Simulation summary

When NaYVWO6 (P21) is calculated with r2SCANh, the total magnetic moment per atom is 0.00 μ_B/atom.
We ran r2SCAN+rVV10 on Ga$_5$As$_5$H$_5$IBr$_4$ (Cm) and found that its modulus of elasticity in shear is 16 GPa and its Young's modulus (Y) is 40 GPa.
When GaInCuPSe$_2$ (Imm2) is calculated with r2SCAN+rVV10, the modulus of elasticity in shear is 31 GPa and the Young's modulus (Y) is 81 GPa.
When antifluorite Li2Te (Fm-3m) is calculated with HSE06 hybrid DFT, the computed E$_g$ (direct) is 4.04 eV, the computed band gap with SOC is 2.89 eV, the volumetric mass density is 3.45 g cm⁻³ and the energy above the convex hull of competing phases is -241 meV per atom. In experiments on it, the density is 3.39 g/cm³ (fluorite, X-ray).
We ran r2SCAN meta-GGA on ScZr7Ru (R3) and found that its volumetric mass density is 6.56 g cm⁻³, its energy above the convex hull of competing phases is 47 meV per atom, its cohesive energy (E$_{coh}$) is 5.69 eV atom⁻¹ and its DOS(E$_F$) is 1.19 per eV per atom.
When Ti$_3$InN$_2$ (P6$_3$/mmc) is calculated with r2SCAN meta-GGA, the modulus of elasticity in shear is 119 GPa and the Young's modulus (Y) is 292 GPa.
When Nd2LuGa5O12 (I41/acd) is calculated with r2SCAN meta-GGA, the formation energy is -2.75 eV atom⁻¹.
We ran r2SCAN meta-GGA on HfP$_2$O$_7$ (P2$_1$/c) and found that its formation energy is -2.87 eV atom⁻¹.
When RbCuHfS3 (Cmcm) is calculated with r2SCAN+rVV10, the total magnetic moment per atom is 0.00 μ_B/atom.
When V$_5$Ta$_3$N$_{10}$ (Cmcm) is calculated with r2SCAN meta-GGA, the bulk elastic modulus is 283 GPa.
We ran HSE06 hybrid DFT on ZnBe2S3 (I-4m2) and found that its computed E$_g$ (direct) is 4.31 eV, its volumetric mass density is 3.09 g cm⁻³ and its energy above the convex hull of competing phases is 36 meV per atom.
We ran HSE06+D3 on S$_{12}$CO$_2$ (P-1) and found that its computed band-gap energy is 3.21 eV.
When Ga$_2$Zn (P-3m1) is calculated with r2SCAN+rVV10, the cell volume per atom is 16.6 Å3/atom.
When MgZnO2 (P-6m2) is calculated with r2SCAN meta-GGA, the cell volume per atom is 11.1 Å3/atom.
When Fe2IrAg4Au5 (P4/mmm) is calculated with r2SCAN meta-GGA, the formation energy is -0.06 eV atom⁻¹.
We ran HSE06 hybrid DFT on Pt4SnGe3Te4 (R3) and found that its computed band-gap energy is 0.40 eV.
When RhTiLiSi (F-43m) is calculated with r2SCAN meta-GGA, the formation energy is -0.84 eV atom⁻¹.
When CaO2 (I4/mmm) (gap: own, wavelength: 589, thickness: 500) is calculated with r2SCAN with independent particles and r2SCANh's gap, the polarization-dependent absorption edge shift is 0.14 eV, the abs. coeff. (589 nm) is 0.00 per μm, the maximum theoretical power conversion efficiency (PCE) of a solar absorber layer 500 nm thick is 0.0 %, the ion-clamped dielectric constant within the independent-particle approximation (IPA) is 3.19 and the V$_d$ is 45.3.
When the CeSr$_2$O$_4$(0 0 1) surface (Pbca) is calculated with r2SCAN meta-GGA, the surface energy σ is 0.76 J/m².
We ran r2SCAN+U+rVV10 on V$_3$O$_2$F$_{13}$ (C2) and found that its total magnetic moment per atom is 0.00 μ_B/atom.
We ran r2SCAN+rVV10 on ordered HgTe$_{0.5}$S$_{0.5}$ (I-42d) and found that its computed band-gap energy is 0.00 eV.
When Mg$_3$Na$_2$F$_8$ (C2/m) is calculated with r2SCAN+rVV10, the modulus of elasticity in shear is 26 GPa and the Young's modulus (Y) is 67 GPa.
When the 1T-MoS$_2$(0001) surface is calculated with r2SCAN+rVV10, the vacuum work function is 5.32 eV. In the lab, MoS2 (P63/mmc) shows a work function of 4.3 eV (undoped, before oxygen plasma treatment).
We ran r2SCAN meta-GGA on ScGeSbTe4 (Pnma) and found that its formation energy is -0.56 eV atom⁻¹.
We ran r2SCAN meta-GGA on Pr3Os4Ge13 (Pm-3n) and found that its cell volume per atom is 19.2 Å3/atom.
When Zn$_2$GeSiN$_4$ (I-4) is calculated with HSE06 hybrid DFT, the computed E$_g$ (direct) is 4.02 eV, the volumetric mass density is 5.54 g cm⁻³ and the energy above the convex hull of competing phases is 12 meV per atom.
We ran r2SCAN meta-GGA on W$_7$TiC (P4/mmm) and found that its volumetric mass density is 16.64 g cm⁻³, its energy above the convex hull of competing phases is 78 meV per atom, its cohesive energy (E$_{coh}$) is 7.70 eV atom⁻¹ and its DOS(E$_F$) is 0.39 per eV per atom.
When AlO(OH) (R3m) is calculated with r2SCAN meta-GGA, the low-frequency dielectric constant is 7.2.
We ran a learned potential, Reuss's bound at 300 K, on a structure that the potential relaxed and DFT didn't on ScMg3B8 (P6/mmm) and found that its K$_R$ (300 K, MLIP) is 153.5 GPa.
We ran r2SCAN meta-GGA on Nb$_2$ZrC$_3$ (Immm) and found that its modulus of elasticity in shear is 202 GPa and its Young's modulus (Y) is 489 GPa.
When Sn$_2$CuIr$_2$ZrHfLi (R3m) is calculated with r2SCAN+rVV10, the bulk elastic modulus is 168 GPa.
When the Sr$_3$As$_4$(1 0 0) surface (Fdd2) is calculated with r2SCAN+rVV10, the surface energy σ is 0.69 J/m².